DFT results

Formula & Case & Functional & Remark & Minimum energy thermochemically required for the reaction at 0 K [eV] \\
\hline
the gas-phase dissociative electron attachment e⁻ + Ir(C5Me5)(C2H4) → Ir(C2H4)⁻ + C5Me5 & - & ωB97M-V//ωB97X-D3(BJ) & not checked against measurements; a ground state's spin is unsure; spin-contaminated & 3.55 \\
ion-pair production in the gas phase (e + Ir(C$_2$H$_4$)(CO) → CO⁺ + Ir(C$_2$H$_4$)⁻ + e) & - & r2SCAN-D4//ωB97X-D3(BJ) & not checked against measurements; a ground state's spin is unsure & 15.78 \\
dissociative electron attachment to gas-phase GeCl$_2$I yielding I⁻ and GeCl$_2$ & - & ωB97M-V//ωB97X-D3(BJ) & not checked against measurements & -2.28 \\
the gas-phase dissociative electron attachment e⁻ + PbF3 → PbF2 + F⁻ & - & B2GP-PLYP-D3(BJ)//ωB97X-D3(BJ) & not checked against measurements & -2.07 \\
gas-phase dissociative electron attachment e⁻ + Si(allyl)F3 → Si(allyl)F2 + F⁻ & - & B2GP-PLYP-D3(BJ)//ωB97X-D3(BJ) & not checked against measurements & 3.44 \\
electron-induced dipolar dissociation of gaseous GeFCl$_2$ into F⁻ and GeCl$_2$⁺ & - & PBE0-D3(BJ)//ωB97X-D3(BJ) & not checked against measurements & 9.95 \\
gas-phase dissociative electron attachment e⁻ + FeCpCl(CO) → FeCl(CO) + Cp⁻ & - & r2SCAN-D4//ωB97X-D3(BJ) & not checked against measurements; a ground state's spin is unsure & 0.96 \\
dissociative attachment process e + InO(OH) → O + In(OH)⁻ in the gas phase & - & PBE0-D3(BJ)//ωB97X-D3(BJ) & not checked against measurements & 2.09 \\
gas-phase ion-pair formation e⁻ + GaH3(py) → GaH2(py)⁺ + H⁻ + e⁻ & py: pyridine & B2GP-PLYP-D3(BJ)//ωB97X-D3(BJ) & not checked against measurements & 7.93 \\
gas-phase ion-pair formation e⁻ + SiMe(OH)2 → Si(OH)2⁺ + CH3⁻ + e⁻ & - & CCSD(T)//ωB97X-D3(BJ) & not checked against measurements & 10.76 \\
gas-phase dissociative electron attachment e⁻ + CH2=CMeCOOMe → CH3OC(O)CCH2 + CH3⁻ & parent molecule: methyl methacrylate & r2SCAN-D4//ωB97X-D3(BJ) & not checked against measurements & 4.08 \\
the gas-phase ion-pair formation e⁻ + Rh(dmae)2 → Rh(dmae)⁻ + dmae⁺ (rearranged) + e⁻ & dmae: 2-dimethylaminoethoxo & B2GP-PLYP-D3(BJ)//ωB97X-D3(BJ) & not checked against measurements; a ground state's spin is unsure & 9.39 \\